First-principles data

Task: estimate the rev-vdW-DF2 result for MoO2(C2H5)Br adsorbed on Mo(110) (remark: this method missed its lab check).
Answer: reaction energy of formation from solid molybdenum and the gases HBr, CH₄, H₂O and H₂ -3.27 eV

Q: What does rev-vdW-DF2 give for HCOO(ads) on CO-precovered Rh(111) with a CO areal density of 6.0 × 10^14 cm⁻² (A = 1.01 nm²) (remark: this method missed its lab check on clean surfaces)?
A: The formation energy taking H₂O(g), CH₄(g) and H₂(g) as reference states is 1.09 eV and the change in adsorption energy relative to the clean surface (positive = weaker binding) is -0.04 eV.

Q: What does DFT (r2SCAN) give for interstitial O₂ in an amorphous In–Ga–Zn oxide with atomic ratio In:Ga:Zn = 3:1:1 (site beside a cavity, triplet O₂ when q = 0, no metal–O bond at either end, n-type limit with E_F at the CBM, vs. O₂ gas) (remark: a learned potential made the glass; not checked against measurements, and a related check on crystals missed; without dispersion; one site in one model)?
A: The energy of formation for charge state 0 is 0.60 eV, the energy of formation for charge state -1 is 0.22 eV and the energy of formation for charge state -2 is 0.26 eV.

Task: estimate the hybrid DFT (HSE06) result for low-density amorphous InGaZnO₄ (mass density 5.53 g/cm³) containing an O_i defect (Fermi level at the CBM, chemical potential set by ½O₂, site forming a peroxide-type O–O dimer in the 0 charge state, one atom with bond lengths of 1.96 Å to Zn and 2.13 Å to In, the other 2.18, 2.24 and 2.33 Å to In) (remark: a learned potential made the glass; not checked against measurements, and a related check on crystals missed; one site in one model).
Answer: energy of formation for charge state 0 0.53 eV

Task: estimate the hybrid DFT (HSE06) result for substitutional Si on the C site near the SiO₂/4H-SiC(112̄0) interface (2.0 Å into the 4H-SiC from interface 2, at a site bonded to 4 Si, Fermi level at the VBM of 4H-SiC, against Si and graphite) (remark: one site in one model; includes a wider rearrangement of the stack; not converged with the cell's size; its depth differs with its charge; not checked against measurements).
Answer: formation energy for a defect charge of +2 0.70 eV

Task: estimate the hybrid DFT (HSE06) result for Cl on O's site in amorphous In-Ga oxide (In:Ga = 2:1) (at an O site originally bonded to Ga at 1.85 Å, In at 2.17 Å, In at 2.18 Å, Ga at 2.23 Å, Fermi level at the conduction band minimum, against ½Cl2 and ½O2) (remark: a learned potential made the glass; not checked against measurements; one site in one model).
Answer: energy of formation for charge state +1 1.95 eV and energy of formation for charge state -1 3.70 eV

Q: What does HISS give for O vacancy in the vicinity of the a-InGaZnO₄/a-SiO₂ interface (model no. 2) (a-InGaZnO₄ side, 5.2 Å from interface 1, local coordination 1 Ga + 1 In + 2 Zn, Fermi level at the valence band maximum of a-InGaZnO₄, O₂ molecule reference) (remark: one site in one model; not converged with the cell's size; not checked against measurements)?
A: The formation energy for a defect charge of +1 is 1.26 eV.

Task: estimate the optB88-vdW//rev-vdW-DF2 result for SiClI₂ adsorbed on C54-TiSi₂(111) with Si termination (remark: the same calculation in rev-vdW-DF2 missed its lab check).
Answer: formation energy relative to HCl(g), SiH₄(g), HI(g) and H₂(g) -3.44 eV